First-principles data

HSE06 gives oxygen vacancy with incorporated chlorine near the interface between amorphous HfO₂ and the amorphous In₂O₃ beneath it (within non-crystalline HfO₂, 0.0 Å from interface no. 1) (remark: one site in one model; a lower structure may be missing; not checked against measurements) an E_reaction (passivation, Cl₂ reservoir) at E_F = E_midgap of amorphous In₂O₃, negative for exothermic of 0.35 eV and a passivation reaction energy with HCl as source and 1/2 H₂ as by-product, E_F at mid-gap of amorphous In₂O₃ (negative if exothermic) of 1.33 eV.
r2SCAN predicts that oxygen vacancy with incorporated chlorine near the interface of amorphous SiO₂ on amorphous InGaZnO₄, model 2 (within non-crystalline SiO₂, 1.7 Å from interface no. 1) (remark: one site in one model; includes a wider rearrangement of the stack; a nearby site is lower; a lower state of another sort isn't counted; not checked against measurements) has an E_reaction (passivation, Cl₂ reservoir) at E_F = E_midgap of amorphous InGaZnO₄, negative for exothermic of -2.53 eV and a passivation reaction energy with HCl as source and 1/2 H₂ as by-product, E_F at mid-gap of amorphous InGaZnO₄ (negative if exothermic) of -1.56 eV.